Simulation summary

- KAlTe2 [I4/mcm]: r2SCAN bulk modulus B0 21 GPa
- MnCo2In2 [Immm]: r2SCAN net spin moment 0.0 μB/atom
- Mg2TaAlB8 [P6/mmm]: Eliashberg theory (on r2SCAN's linear response, with PBEsol's spin-orbit correction) electron–phonon coupling constant times mean square phonon energy (r2SCAN, including any spin–orbit correction) 1383 meV², logarithmic average phonon frequency ω_log 39.6 meV
- Zr2ZnN [P6_3/mmc]: Meep, on r2SCAN wire grid polarizer contrast ratio at 248 nm 26.1 dB, wire grid polarizer transmission (248 nm) 45 %
- Ca3ZnO4 [P4/mmm]: r2SCAN+rVV10 net spin moment 0.0 μB/atom
- PbSnO3 [R-3]: HSE06+D3 E_form -1.5 eV per atom
- SrCa2Ag [Cmcm]: r2SCAN bulk modulus B0 21 GPa
- Na2MnSiO4 [Pc]: r2SCAN, with HSE06's ε∞ wavenumber of the highest vibrational mode at the Brillouin zone center with TO–LO splitting 985 1/cm
- MgBeSn2P4 [I-4]: DD-r2SCANH with spin-orbit coupling DD-r²SCANH direct–fundamental gap difference Eg,dir − Eg 0.07 eV
- Ta2ReB2 [P4/mbm], (211) surface plane: r2SCAN vacuum work function 4.4 eV
- MgB [R-3m]: r2SCAN net spin moment 0.0 μB/atom
- Mg3Os2P2 [Cmcm]: r2SCAN net spin moment 0.0 μB/atom
- CsAlS2 [C2/c]: HSE06 calculated lowest direct bandgap 4.25 eV, bandgap calculated with spin–orbit coupling (SOC) 4.25 eV
- pyrochlore Sm2Ti2O7: r2SCAN E_form -3.6 eV per atom
- cerussite (PbCO3) [Pnma]: HSE06 E_form -1.4 eV per atom; vs observed: formation enthalpy -700 kJ/mol (cerussite, 298.15 K)
- Mn4RuGa5 [P4/m], (111) surface plane: r2SCAN surface energy 1.4 J m-2
- La5NiPb3 [P63/mcm]: r2SCAN, intrinsic part, bands filled at 300 K (remark: without its moments) unconventional spin Hall conductivity (r²SCAN, spin polarisation along the spin flow) 187 ħ/e S/cm, spin Hall conductivity (r2SCAN) -167 ħ/e S/cm
- cinnabar-type HgSe: HSE06+D3 calculated E_gap 1.3 eV; vs observed: HgSe (F-43m): band gap 0.0 eV (zero-gap material)
- SnTe2 [R-3m]: optB86b-vdW net spin moment 0.0 μB/atom
- quadruple perovskite NdCu3Fe4O12, temperature: 300, mass of: Nd, mass: 87.6: Boltzmann equation in r2SCAN+U, with Nd's mass set to 87.6 r2SCAN+U BTE mode-averaged phonon linewidth normalized by frequency at 300 K with mass substitution on one element 1.40 %, four-phonon scattering fraction for heat-carrying phonons at 300 K (BTE, r2SCAN+U, one element's mass changed) 4.4 %
- Cd2Sn2SbP3 [C2]: r2SCAN E_form -0.1 eV per atom
- AgIn3P2Te2 [P-4m2]: phonons at Γ and the response to a field (r2SCAN+rVV10) static relative permittivity supplied to AMSET 12.9, polar phonon effective energy ħω_eff 30 meV
- In2(CN2)3 [R-3c]: DD-RSH-CAM with spin-orbit coupling calculated DD-RSH-CAM Eg(min. direct) − Eg(fundamental) 0.00 eV
- MgMnTe2 [P-4m2]: r2SCANh calculated E_gap 3.3 eV